First-principles data

| formula | space group | theory | C44 [GPa] | VRH Poisson's ratio | longitudinal wave speed c_L in a polycrystal [km s⁻¹] | isotropic aggregate V_S [km s⁻¹] | Debye temperature derived from elastic moduli [K] |
|---|---|---|---|---|---|---|---|
| Zn2GaBiO6 | R3, rhombohedral | SevenNet-0 (machine-learned potential) | 41.11 | 0.354 | 5.457 | 2.591 | 383.2 |